{"compound": "gas-phase dissociative ionization e⁻ + Zr(CF3)(OMe)3 → Zr(OMe)3 + CF3⁺ + 2 e⁻", "method": "PBE0-D3(BJ)//ωB97X-D3(BJ)", "remark": "not checked against measurements", "thermochemical threshold energy at 0 K [eV]": 12.16}
{"compound": "monoclinic HfO2", "space_group": "P21/c", "system": "C on O's site next to interstitial H, charge +3, on the O site with 3 Hf at 2.04 to 2.14 Å", "method": "r2SCAN", "Bader charge of O (mean over 2 atoms 1.9 Å from the defect's centre) [e]": -1.24, "Bader charge of Hf (one atom 2.4 Å from the defect's centre) [e]": 2.57, "Bader charge of O (one atom 2.4 Å from the defect's centre) [e]": -1.36, "Bader charge of Hf (one atom 2.5 Å from the defect's centre) [e]": 2.62, "Bader charge of O (one atom 2.5 Å from the defect's centre) [e]": -1.30, "Bader charge of Hf (one atom 2.6 Å from the defect's centre) [e]": 2.60}
{"compound": "amorphous InGaO_x (In/Ga = 1/2)", "system": "O atom (bonded to 3 Ga; 3.39 Å from the defect) at interstitial H (charge -1; as H on metal; nearest metals In at 1.9 Å, In at 1.9 Å, Ga at 2.7 Å, Ga at 2.8 Å and Ga at 3.3 Å)", "method": "HSE06 on r2SCAN geometries", "remark": "such values missed their lab check; a learned potential made the glass; usually not the lowest form at this charge", "quadrupole coupling C_Q of ¹⁷O [MHz]": 5.37}
{"compound": "TaC", "space_group": "Fm-3m", "system": "Co migration by the vacancy mechanism, on Ta's site, paired with a vacancy of Ta", "method": "r2SCAN", "remark": "not checked against measurements", "solute-vacancy binding energy (positive if they attract) [eV]": -0.08}
{"compound": "wurtzite ZnO", "space_group": "P63mc", "system": "Sb on Zn's site, in its lowest form at each charge", "method": "DD-r2SCAN", "remark": "not checked against measurements", "relaxation volume (charge +1, Fermi level at the valence band top) [Å³]": 10.9, "relaxation volume (charge +1, Fermi level at the conduction band bottom) [Å³]": 13.4, "slope of the formation energy with tensile biaxial strain in the (001) plane (charge +1, Fermi level at the valence band top) [meV/%]": -88, "slope of the formation energy with tensile strain under uniaxial stress along [100] (charge +1, Fermi level at the valence band top, minimum over orientations) [meV/%]": -60, "slope of the formation energy with tensile strain under uniaxial stress along [100] (charge +1, Fermi level at the valence band top, maximum over orientations) [meV/%]": -6}
{"compound": "clean monoclinic ZrO2(-111) slab", "system": "surface Zr atom (bonded to 6 O, and to I of the adsorbate; 1.3 Å below the adsorbate-free surface's top heavy atom; one of 3 alike) beside reacted SiH2I2 (split into H2ISi (on O and Zr) and I (on Zr)), coverage 0.75 per nm²", "method": "r2SCAN+rVV10", "remark": "other products may be lower", "shortest bond length Zr-O [Å]": 2.06, "longest bond length Zr-O [Å]": 2.20, "bond length Zr-I (to the adsorbate) [Å]": 3.02}
{"compound": "short-circuited IrO2(100)/AlN(0001)/IrO2(100) capacitor with a wurtzite film and O-terminated electrodes", "system": "8 cation planes thick, rutile IrO2 strained to fit the film, single domain, at the interface that the polarization points away from", "method": "r2SCAN+rVV10", "remark": "not checked against measurements; an electrode reconstructed; an interface reacted", "areal density of N-N bonds [per nm²]": 2.4, "shortest length of N-N bonds [Å]": 1.37, "mean length of N-N bonds [Å]": 1.39}
{"compound": "HfO2/Si(001)", "system": "Si atom (bonded to 4 Si at 2.33 to 2.37 Å; 1.8 Å into the Si from the interface) in a stack", "method": "PBEsol ΔSCF on HSE06 geometries", "remark": "atoms' shifts narrowly missed their lab check; one small model of the interface; the frozen core made Si's shifts 12% too large in test molecules", "core-level Si 2p binding-energy shift (relative to the mean line inside the Si) [eV]": -0.23, "initial-state part of the Si 2p shift (relative to the mean line inside the Si) [eV]": -0.32, "final-state (screening) part of the Si 2p shift (relative to the mean line inside the Si) [eV]": 0.09}
{"compound": "one Fe atom on free-standing monolayer GaS with one S vacancy in the upper face", "method": "r2SCAN+rVV10", "remark": "not checked against measurements; a trap on the path costs more to leave; from below, a trap on the path costs more to leave; leaving the opening costs more", "barrier to pass through the sheet from where it lands (from above) [eV]": 1.65, "barrier to pass through the sheet from where it lands (from below) [eV]": 0.54}
{"compound": "dissociation of adsorbed SiH3Br into SiH3* and Br* on Si-terminated Mo5Si3(110)", "method": "rev-vdW-DF2", "remark": "not checked against measurements", "reaction energy (each species adsorbed separately) [eV]": -1.02}
{"compound": "amorphous 3:2:1 indium-gallium-zinc oxide", "system": "O atom (bonded to 2 In and 1 Ga; 2.44 Å from the defect) at an O vacancy (charge 0; the missing O was bonded to 2 In and 1 Ga; nearest metals In at 1.8 Å, In at 2.3 Å, Ga at 2.6 Å, Ga at 3.0 Å and Ga at 3.3 Å)", "method": "r2SCAN", "remark": "not checked against measurements; a learned potential made the glass; it may ionize in a larger cell; with the core hole its sign may differ", "initial-state O 1s binding-energy shift (relative to its element's mean in the defect-free film) [eV]": -0.20, "initial-state O 1s binding-energy shift (relative to the same atom without the defect) [eV]": 0.27}
{"compound": "Ti6Si2B", "space_group": "P-62m", "system": "r2SCAN structure", "method": "LAK", "ballistic conductance per area (across the (0001) plane) [×10¹⁵ S/m²]": 0.722, "ballistic conductance per area (across the (10-10) plane) [×10¹⁵ S/m²]": 0.239, "ballistic conductance per area (across the (11-20) plane) [×10¹⁵ S/m²]": 0.249, "ballistic conductance per area (across the (10-11) plane) [×10¹⁵ S/m²]": 0.633}
{"compound": "copper dialuminide (CuAl2)", "space_group": "I4/mcm", "system": "Br at an interstitial site (Br_i), most stable site, Br next to 4 Al and 4 Cu, host Al displaced off the lattice sites, Br taken from Br2 gas", "method": "r2SCAN", "remark": "not checked against measurements; the small cell strains the interstitial, raising its energy", "solution energy (without zero-point energy) [eV]": 2.55, "solution energy (with zero-point energy) [eV]": 2.57}
{"compound": "Al2O3 on InGaZnO4 (both amorphous)", "system": "O vacancy with added NH (charge 0; 1.2 Å into the amorphous InGaZnO4 from the interface; nearest its centre are H at 0.5 Å, N at 0.5 Å and Al at 2.0 Å) in a stack", "method": "PBEsol on HSE06 geometries", "remark": "atoms' shifts narrowly missed their lab check; one small model of the interface", "initial-state O 1s binding-energy shift caused by the defect (one atom 2.9 Å from the defect's centre, the higher in value of 2 sorts there) [eV]": -0.05, "initial-state O 1s binding-energy shift caused by the defect (mean over 2 atoms 3.2 Å from the defect's centre) [eV]": -0.08, "initial-state In 3d binding-energy shift caused by the defect (one atom 3.2 Å from the defect's centre) [eV]": -0.01, "initial-state O 1s binding-energy shift caused by the defect (one atom 3.3 Å from the defect's centre) [eV]": 0.11, "initial-state O 1s binding-energy shift caused by the defect (one atom 3.4 Å from the defect's centre) [eV]": -0.09, "initial-state Zn 2p binding-energy shift caused by the defect (one atom 3.5 Å from the defect's centre) [eV]": 0.01}
{"compound": "wurtzite gallium(III) nitride", "system": "vacancy-As pair (V_N–As_N), in its lowest form at each charge", "method": "r2SCAN", "remark": "not checked against measurements", "relaxation volume (charge +1, Fermi level at the valence band top) [Å³]": 16.2, "relaxation volume (charge +1, Fermi level at the conduction band bottom) [Å³]": 22.0, "slope of the formation energy with tensile biaxial strain in the (001) plane (charge +1, Fermi level at the valence band top) [meV/%]": -281, "slope of the formation energy with tensile strain under uniaxial stress along [100] (charge +1, Fermi level at the valence band top, minimum over orientations) [meV/%]": -131, "slope of the formation energy with tensile strain under uniaxial stress along [100] (charge +1, Fermi level at the valence band top, maximum over orientations) [meV/%]": -55}
{"compound": "solid Zn2(C7H16NO)2(Et)2 (C7H16NO has SMILES CN(C)CCC(C)(C)[O-])", "system": "molecular crystal, space group P21/c, 2 formula units per primitive cell", "method": "r2SCAN-D4//rev-vdW-DF2", "remark": "the same calculation in rev-vdW-DF2 missed its lab check on differences between like compounds; melting and decomposition are ignored; this method overstates metal-organics' vapor pressures, on average over tenfold", "log10 of the vapor pressure in Pa (25 °C)": -1.2, "log10 of the vapor pressure in Pa (100 °C)": 2.7, "log10 of the vapor pressure in Pa (150 °C)": 4.5, "log10 of the vapor pressure in Pa (200 °C)": 5.9, "sublimation temperature at a vapor pressure of 1 Torr [K]": 360}